Simulation summary

## SnSe2 (P-3m1)
r2SCAN+rVV10 results
computed E_g (monolayer): 1.10 eV
computed minimum direct band gap of the monolayer: 1.45 eV
computed monolayer bandgap with SOC: 1.07 eV

## chromium disulfide (CrS₂) (P6₃/mmc)
HSE06 results
computed E_g (monolayer): 1.17 eV

## AgMgBr4 (P-1)
HSE06 results
computed E_g (monolayer): 1.16 eV

## protactinium bromide PaBr₃ (P1̄)
r2SCAN+rVV10 results
computed E_g (monolayer): 0.44 eV
computed monolayer bandgap with SOC: 0.33 eV

## hafnium zirconium sulfide HfZr₂S₆ (C2/m)
HSE06 results
computed E_g (monolayer): 2.02 eV

## HoErGeBr₂ (P3m1)
HSE06 results
remark: 4f levels left out
computed E_g (monolayer): 0.53 eV

## copper tantalum fluoride CuTa₂F₁₂ (P1̄)
HSE06 results
computed E_g (monolayer): 4.99 eV

## Ca₂SI₂ (R3̄m)
HSE06 results
computed E_g (monolayer): 3.76 eV

## Ni(AsF₆)₂ (P1̄)
HSE06 results
computed E_g (monolayer): 6.29 eV

## Bi₃SCl₇ (P3m1)
HSE06 results
computed E_g (monolayer): 3.39 eV

## KInGe₂Cl₈ (P1̄)
HSE06 results
computed E_g (monolayer): 4.35 eV

## C₁₃H₁₀CuN₂O₄ (P2₁)
HSE06 results
computed E_g (monolayer): 3.76 eV

## C₄H₁₀N₄Na₂O₇ (P1̄)
HSE06 results
computed E_g (monolayer): 4.24 eV

## sodium lead bismuth oxide NaPbBiO₃ (P2₁/m)
r2SCAN+rVV10 results
computed E_g (monolayer): 2.85 eV
computed monolayer bandgap with SOC: 2.67 eV

## ZrGeTe3Se (Cmc21)
HSE06 results
computed E_g (monolayer): 1.54 eV

## As2O3 (P21), layer: kind 2 of 2
HSE06 results
computed E_g (monolayer): 5.20 eV